Simulation summary

According to ωB97M-V//r2SCAN+rVV10, ZnMe2 adsorbed on bare Si(100), with buckled dimers (p(2×2)) (coverage 0.85 per nm², reacted: split into ZnCH3 (on Si) and CH3 (on Si), 1 Zn-C bond opened) (remark: the same calculation in r2SCAN+rVV10 missed its lab check) has a reactive adsorption energy from the gas (negative if exothermic) of -2.92 eV.